DFT results

Zr5Ni2Al in I4/mmm
functional: r2SCAN meta-GGA
Zr 4d electron count per atom (filled states): 3.2
E_F-referenced center of mass of the occupied Zr 4d partial DOS: -1.82 eV
Ni 3d electron count per atom (filled states): 8.8
E_F-referenced center of mass of the occupied Ni 3d partial DOS: -2.19 eV
Al 3p electron count per atom (filled states): 2.4
E_F-referenced center of mass of the occupied Al 3p partial DOS: -2.19 eV

CoRuSb₄ in P2/m, monoclinic
functional: r2SCAN meta-GGA
V_zz at the Ru nucleus: 15.0 ×10²¹ V/m²
EFG asymmetry parameter η at the Ru site: 0.80
magnitude of C_Q(Ru): 167 MHz
highest-frequency Ru NQR line: 45.7 MHz
V_zz at the Co nucleus: -1.29 ×10²¹ V/m²
EFG asymmetry parameter η at the Co site: 0.41